Simulation summary

1. α-Zn2V2O7, electrons as charge carriers: r2SCAN + SOC S (300 K, doping 1e+18 cm⁻³) -703 μV K⁻¹, S (300 K, doping 1e+19 cm⁻³) -504 μV K⁻¹, S (300 K, doping 1e+20 cm⁻³) -306 μV K⁻¹, S (300 K, doping 1e+21 cm⁻³) -110 μV K⁻¹
2. PbZr3O4F6 (space group Fm-3m), valence-band holes: HSE06 + SOC S (300 K, doping 1e+18 cm⁻³) 466 μV K⁻¹, S (300 K, doping 1e+19 cm⁻³) 271 μV K⁻¹, S (300 K, doping 1e+20 cm⁻³) 99 μV K⁻¹, S (300 K, doping 1e+21 cm⁻³) 25 μV K⁻¹
3. AgCuHgSnTe4 (space group I-4), electrons as charge carriers: r2SCAN + SOC (remark: The undoped crystal's own electrons and holes change the coefficient by 10 μV/K or more up to 10¹⁹ per cm³ at 300 K, up to 10²⁰ at 600 K and up to 10²⁰ at 900 K, and the second set's often at heavier doping and lower temperature too. Those values hang on the overlap, and on giving electrons and holes the same relaxation time. r2SCAN can close a real gap. HSE06 gives these bands a gap of 0.11 eV) S (300 K, doping 1e+18 cm⁻³) -12 μV K⁻¹, S (300 K, doping 1e+19 cm⁻³) -17 μV K⁻¹, S (300 K, doping 1e+20 cm⁻³) -44 μV K⁻¹, S (300 K, doping 1e+21 cm⁻³) -15 μV K⁻¹
4. SrGa2Sb2O7 (space group R32), electrons: r2SCAN + SOC S (300 K, doping 1e+18 cm⁻³) -612 μV K⁻¹, S (300 K, doping 1e+19 cm⁻³) -414 μV K⁻¹, S (300 K, doping 1e+20 cm⁻³) -216 μV K⁻¹, S (300 K, doping 1e+21 cm⁻³) -47 μV K⁻¹
5. HfZr3O8 (space group P1), valence-band holes: r2SCAN + SOC S (300 K, doping 1e+18 cm⁻³) 623 μV K⁻¹, S (300 K, doping 1e+19 cm⁻³) 426 μV K⁻¹, S (300 K, doping 1e+20 cm⁻³) 239 μV K⁻¹, S (300 K, doping 1e+21 cm⁻³) 113 μV K⁻¹
6. plattnerite (PbO2), valence-band holes: HSE06 + SOC S (300 K, doping 1e+18 cm⁻³) -39 μV K⁻¹, S (300 K, doping 1e+19 cm⁻³) 152 μV K⁻¹, S (300 K, doping 1e+20 cm⁻³) 289 μV K⁻¹, S (300 K, doping 1e+21 cm⁻³) 128 μV K⁻¹
7. Na3AgO2 (space group Ibam), electrons: HSE06 + SOC S (300 K, doping 1e+18 cm⁻³) -441 μV K⁻¹, S (300 K, doping 1e+19 cm⁻³) -247 μV K⁻¹, S (300 K, doping 1e+20 cm⁻³) -88 μV K⁻¹
8. Bi2SeS2 (space group Immm), holes: r2SCAN + SOC (remark: The undoped crystal's own electrons and holes change the coefficient by 10 μV/K or more up to 10¹⁹ per cm³ at 600 K and up to 10²⁰ at 900 K, and the second set's often at heavier doping and lower temperature too. Those values, of which some even have their sign reversed, hang on the gap, and on giving electrons and holes the same relaxation time. r2SCAN usually makes a gap too narrow. HSE06 gives these bands a gap of 0.41 eV) S (300 K, doping 1e+18 cm⁻³) 444 μV K⁻¹, S (300 K, doping 1e+19 cm⁻³) 259 μV K⁻¹, S (300 K, doping 1e+20 cm⁻³) 118 μV K⁻¹, S (300 K, doping 1e+21 cm⁻³) 43 μV K⁻¹
9. Ga2AlTe3 (space group C2/m), electrons as charge carriers: r2SCAN + SOC S (300 K, doping 1e+18 cm⁻³) -536 μV K⁻¹, S (300 K, doping 1e+19 cm⁻³) -339 μV K⁻¹, S (300 K, doping 1e+20 cm⁻³) -160 μV K⁻¹, S (300 K, doping 1e+21 cm⁻³) -49 μV K⁻¹
10. PbAl2S4 (space group Cccm), electrons: r2SCAN + SOC S (300 K, doping 1e+18 cm⁻³) -537 μV K⁻¹, S (300 K, doping 1e+19 cm⁻³) -339 μV K⁻¹, S (300 K, doping 1e+20 cm⁻³) -152 μV K⁻¹, S (300 K, doping 1e+21 cm⁻³) -38 μV K⁻¹
11. FeSi4P4 (space group P1), valence-band holes: r2SCAN + SOC (remark: The undoped crystal's own electrons and holes change the coefficient by 10 μV/K or more up to 10¹⁸ per cm³ at 900 K, and the second set's often at heavier doping and lower temperature too. Those values hang on the gap, and on giving electrons and holes the same relaxation time. r2SCAN usually makes a gap too narrow. HSE06 gives these bands a gap of 1.76 eV) S (300 K, doping 1e+18 cm⁻³) 674 μV K⁻¹, S (300 K, doping 1e+19 cm⁻³) 477 μV K⁻¹, S (300 K, doping 1e+20 cm⁻³) 292 μV K⁻¹, S (300 K, doping 1e+21 cm⁻³) 148 μV K⁻¹
12. AgGa3As2Se2 (space group P-4m2), valence-band holes: HSE06 + SOC S (300 K, doping 1e+18 cm⁻³) 425 μV K⁻¹, S (300 K, doping 1e+19 cm⁻³) 256 μV K⁻¹, S (300 K, doping 1e+20 cm⁻³) 138 μV K⁻¹, S (300 K, doping 1e+21 cm⁻³) 46 μV K⁻¹
13. MgS (space group R3m), electrons as charge carriers: r2SCAN + SOC S (300 K, doping 1e+18 cm⁻³) -330 μV K⁻¹, S (300 K, doping 1e+19 cm⁻³) -149 μV K⁻¹, S (300 K, doping 1e+20 cm⁻³) -40 μV K⁻¹
14. Ca3MgO4 (space group Cmmm), holes: HSE06 + SOC S (300 K, doping 1e+18 cm⁻³) 626 μV K⁻¹, S (300 K, doping 1e+19 cm⁻³) 430 μV K⁻¹, S (300 K, doping 1e+20 cm⁻³) 244 μV K⁻¹, S (300 K, doping 1e+21 cm⁻³) 100 μV K⁻¹
15. beta-B2O3 (space group Cmc21), electrons: HSE06 + SOC S (300 K, doping 1e+18 cm⁻³) -437 μV K⁻¹, S (300 K, doping 1e+19 cm⁻³) -244 μV K⁻¹, S (300 K, doping 1e+20 cm⁻³) -93 μV K⁻¹, S (300 K, doping 1e+21 cm⁻³) -73 μV K⁻¹
16. LaZnPO (space group P4/nmm), electrons as charge carriers: r2SCAN + SOC (remark: The undoped crystal's own electrons and holes change the coefficient by 10 μV/K or more up to 10¹⁸ per cm³ at 900 K, and the second set's often at heavier doping and lower temperature too. Those values hang on the gap, and on giving electrons and holes the same relaxation time. r2SCAN usually makes a gap too narrow. HSE06 gives these bands a gap of 1.40 eV) S (300 K, doping 1e+18 cm⁻³) -357 μV K⁻¹, S (300 K, doping 1e+19 cm⁻³) -172 μV K⁻¹, S (300 K, doping 1e+20 cm⁻³) -53 μV K⁻¹